Computed values

Formula	Symmetry	Case	Method	Remark	Result
amorphous InGaZnO4 (cooled at 3 K/ps)	-	O atom (bonded to 3 In and 1 Zn at 2.07 to 2.25 Å), defect-free, quenched sample 3	LAK on r2SCAN geometries	such values missed their lab check; a learned potential made the glass	quadrupole coupling C_Q of ¹⁷O -1.52 MHz
ZrSi₂ (zirconium disilicide)	Cmcm	chlorine atom occupying a silicon lattice site (ClSi), Si site, Wyckoff 4c, nearest neighbor Si, d_NN = 2.39 Å	r2SCAN	-	relaxation volume (216-site supercell) 6.8 Å³; distance from the defect atom to the nearest Zr atom 2.63 Å; displacement of the Cl defect atom from the center of its site 0.48 Å; Bader charge of the Cl defect atom -0.87 e
Ru (elemental ruthenium)	P6₃/mmc	isolated 1.07 nm thick (0001) slab, 5 atomic planes, ordered array of 7.9 F adatoms per nm² on the upper surface, at 300 K, current flow in the [112̄0] direction	r2SCAN	not checked against measurements	ballistic conductance per width (Fermi level shifted by -0.2 eV) 17.3 G₀/nm; ballistic conductance per width (Fermi level shifted by -0.1 eV) 19.0 G₀/nm; ballistic conductance per width (Fermi level shifted by +0.1 eV) 20.1 G₀/nm; ballistic conductance per width (Fermi level shifted by +0.2 eV) 20.2 G₀/nm
methyl-functionalized amorphous SiO₂ (model of SiOCH) with 2.8 Si-CH₃/nm² and 1.4 OH/nm²	-	reaction OctSH → C8H17S* + H* (by S-H scission, opening one of the surface's Si-O bonds; OctSH = 1-octanethiol), lateral cell area: 2.90 nm²	optB88-vdW//r2SCAN+rVV10	not checked against measurements; one patch of a glass that a learned potential made; the slab may have a lower form	reaction energy (from the separated reactants to the adsorbed products) -0.69 eV